We ran r2SCAN molecular dynamics on the recoil ejection of HfF4 from the surface of reconstructed clean monoclinic HfO2(001) in which each replaced O then gave way to 2 F, at 5.7 per nm² (Hf at z_top − 1.69 Å (z_top = highest atom), HfF4 kicked as one unit along the outward normal with its shared ligands, bonded to the surface via 3 Hf-O and 3 F-Hf, A = 1.06 nm², T = 0 K, 11.91 eV recoil, single trajectory) (remark: may be off, as the trajectory didn't conserve energy well) and found that its magnetic moment enclosed by the atom-centred spheres of the HfF4 at a simulation time of 209.25 fs is 0.00 Bohr magnetons.